tetragonal Sr2CaHf2O7 [I4mm]; GGA-PBE; mean electron mass: 0.52 electron masses
cubic KCaZrBiO6 [F-43m], on the lattice of KCaZrNbO6; GGA-PBEsol; mean electron mass: 0.35 electron masses